{"formula": "BeTe", "sg": "R-3m", "case": "Bi-for-Te substitution (BiTe), 1 out of 26", "xc": "DFT-LDA", "remark": "doubtful: it includes the strain energy of another functional's geometry", "ΔE_sub [eV]": 1.93}
{"formula": "wolframite-type MgMoO4", "case": "(1 1 0)-oriented surface, film 10.9 angstroms in thickness", "xc": "HISS", "E_vac − E_VBM [eV]": 9.45}
{"formula": "ScAg2ZnF7", "sg": "Imm2", "xc": "DD-r²SCANH", "calculated widest gap in the density of states around EF [eV]": 6.473, "calculated energy separation between the highest filled and lowest empty states [eV]": 6.473}
{"formula": "Rb2NaRhBr6", "case": "(10-10)-oriented film, thickness t ≈ 13 Å (ordered-cell indices), Tl substitution at the outermost Rb sites", "xc": "DFT-LDA", "conduction band minimum below the vacuum level [eV]": 4.63}
{"formula": "Sr8Ag", "sg": "I4/mmm", "xc": "DFT (PBEsol)", "cell volume per atom [Å^3/atom]": 45.7}
{"formula": "Pd3Sb2", "sg": "Ibam", "case": "(010) surface, 16.3 Å film", "xc": "HSEsol", "calculated VBM–CBM gap [eV]": 0.00}
{"formula": "PbO", "sg": "P63mc", "case": "sheet, 1 layer", "xc": "r²SCAN+rVV10", "calculated VBM–CBM gap [eV]": 2.75, "measured": "bulk PbO (phase not stated): band gap 2.76 eV"}
{"formula": "chalcopyrite CuAlSe2", "sg": "I-42d", "xc": "DFT (PBEsol)", "stiffness matrix element C33 [GPa]": 98.49, "stiffness matrix element C44 [GPa]": 40.45, "Hill-averaged Poisson ratio": 0.323, "polycrystalline longitudinal sound velocity [km s⁻¹]": 4.828, "transverse sound velocity vt of the polycrystalline aggregate [km s⁻¹]": 2.469, "θD from elastic constants [K]": 296.9}
{"formula": "Al4CO4", "sg": "Cmc2_1", "case": "Co-for-Al substitution (CoAl) (site 3 of 3), 1 out of 16", "xc": "r²SCAN+rVV10", "total spin magnetic moment of the cell [μB]": 4, "largest atomic spin magnetic moment [μB]": 2.736}
{"formula": "Ge4Se3Te", "sg": "P21/m", "xc": "DFT-LDA", "remark": "doubtful: it relaxed to a cell whose proportions differ from the given one's by over 8%", "formation enthalpy [eV/atom]": -0.18}
{"formula": "CdCN2", "sg": "R-3m", "case": "Mn-for-Cd substitution (MnCd), 25% Mn-doped", "xc": "DFT (PBEsol)", "calculated widest gap in the density of states around EF [eV]": 0.620, "calculated energy separation between the highest filled and lowest empty states [eV]": 0.620}
{"formula": "Y2Zn4GaAl3", "sg": "P-4m2", "case": "neutral Y vacancy (VY), 30 atoms per supercell", "xc": "r²SCAN+SOC", "density of states within about 0.4 eV of the Fermi energy [states/eV per atom]": 0.298}
{"formula": "NbV4Pt5", "sg": "P4/mmm", "case": "Fe-for-Pt substitution (Fe_Pt) (site 3 of 3), 20% Fe-doped", "xc": "DFT (PBEsol)", "density of states within about 0.4 eV of the Fermi energy [states/eV per atom]": 0.926}
{"formula": "FeB", "sg": "Cmcm", "case": "(1 0 0)-oriented surface, film 5.7 angstroms in thickness", "xc": "DFT (r2SCAN)", "remark": "doubtful", "work function [eV]": 4.58, "measured": "FeB (Pnma): work function 3.6 eV"}
{"formula": "TiTaMo2", "sg": "P4mm", "case": "(110) surface, 8.9 Å film", "xc": "r²SCAN+SOC", "density of states within about 0.2 eV of the Fermi energy [states/eV per atom]": 0.947}
{"formula": "Ge3Si", "sg": "R-3", "case": "neutral Ge vacancy (VGe), 64 atoms per supercell", "xc": "DFT (PBEsol)", "density of states within about 0.4 eV of the Fermi energy [states/eV per atom]": 0.188}
{"formula": "Rb4Mg4Bi3As", "sg": "I4mm", "xc": "r²SCAN+D4", "remark": "doubtful: it includes the strain energy of another functional's geometry", "ΔH_mix relative to RbMgAs (P4/nmm) and RbMgBi (P4/nmm) [meV atom⁻¹]": 11.93}
{"formula": "WMoAl2", "sg": "P4mm", "case": "(110) surface, 6.8 Å film", "xc": "PET-OMAD-S (machine-learned potential)", "specific surface energy [J/m²]": 2.18}
{"formula": "FeRhCoGa", "sg": "F-43m", "case": "(1 1 0)-oriented surface, film 4.1 angstroms in thickness", "xc": "DFT (r2SCAN)", "average nearest-neighbor distance ⟨dNN⟩ [Å]": 2.462, "geometric slab thickness excluding atomic radii [Å]": 2.390, "closest atom–atom distance [Å]": 2.435}
{"formula": "ZrGe", "sg": "Pnma", "xc": "PET-OMat-S (machine-learned potential)", "cell volume per atom [Å^3/atom]": 19.1}
{"formula": "Zr2Si", "sg": "I4/mmm", "case": "(1 0 0)-oriented surface, film 3.9 angstroms in thickness", "xc": "hybrid DFT (HSE06)", "work function [eV]": 3.45}
{"formula": "AgPbSeF", "sg": "P4/nmm", "case": "(100) surface, 6.1 Å film", "xc": "MACE-MPA-0 (machine-learned potential)", "specific surface energy [J/m²]": 0.38}
{"formula": "Bi3NbO7", "sg": "C222_1", "case": "neutral Nb vacancy (VNb), 44 atoms per supercell", "xc": "HISS", "calculated widest gap in the density of states around EF [eV]": 1.502, "calculated energy separation between the highest filled and lowest empty states [eV]": 0.000, "total spin magnetic moment of the cell [μB]": 1, "largest atomic spin magnetic moment [μB]": 0.219}
{"formula": "CrAlF6", "sg": "P-31c", "xc": "PBEsol+DMFT", "maximum PM-phase persistent d-shell moment [μB]": 2.947, "maximum equal-time d-shell moment [μB]": 3.028}
{"formula": "Mn2Zn5", "case": "(001)-oriented film, ~10 Å thick ({11-23} of the parent hexagonal lattice), outermost Mn replaced by Cr", "xc": "hybrid DFT (HSE06)", "work function [eV]": 3.82}
{"formula": "AgTeF6", "sg": "Fm-3m", "case": "(1 1 0)-oriented surface, film 9.1 angstroms in thickness", "xc": "hybrid DFT (HSE06)", "calculated VBM–CBM gap [eV]": 0.00}
{"formula": "TaMo2ReSe8", "sg": "Pmm2", "xc": "DFT (r2SCAN)", "calculated VBM–CBM gap [eV]": 0.00}
{"formula": "Pt6Ir4AlCo", "sg": "Amm2", "xc": "DFT (PBEsol)", "remark": "not the ground state", "net spin moment [μB/atom]": 0.21}
{"formula": "Ra2TlTaO6", "sg": "Fm-3m", "xc": "DFT (PBEsol)", "modulus of rigidity (Hill average) [GPa]": 63.79, "Young's modulus (Voigt–Reuss–Hill average) [GPa]": 165.9, "stiffness matrix element C11 [GPa]": 217.2, "stiffness matrix element C12 [GPa]": 99.08, "stiffness matrix element C44 [GPa]": 67.15}
{"formula": "scheelite-type CaWO4", "case": "Mg-for-W substitution (MgW), 1 out of 8", "xc": "hybrid DFT (HSE06)", "calculated widest gap in the density of states around EF [eV]": 3.124, "calculated energy separation between the highest filled and lowest empty states [eV]": 3.124, "total spin magnetic moment of the cell [μB]": 4, "largest atomic spin magnetic moment [μB]": 0.827}
{"formula": "Co7Cu3", "sg": "P-6m2", "xc": "DFT (r2SCAN)", "density of states within about 0.4 eV of the Fermi energy [states/eV per atom]": 0.682, "spin polarization ratio near the Fermi energy [%]": -60.66, "largest atomic spin magnetic moment [μB]": 1.817}
{"formula": "V3Pd4", "sg": "P6/mmm", "xc": "DFT (PBEsol)", "density of states within about 0.4 eV of the Fermi energy [states/eV per atom]": 0.889}